Computed values

crystal, symmetry, system, functional, remark, average DOS within approximately ±0.2 eV of the Fermi level [states/eV per atom]
Mg2Ru2Sn, -, "(100) thin film, around 10 Å in thickness, indices relative to the ordered structure's axes, outermost Mg exchanged for Cd", HSE, "doubtful: the cells may be in different spin or electronic states, so their differences needn't come from the stated change", 0.318
Y5Cu4Ga, P4/mmm, "(1 1 0) surface plane, 4.9 Å thick film", HSE, doubtful, 0.808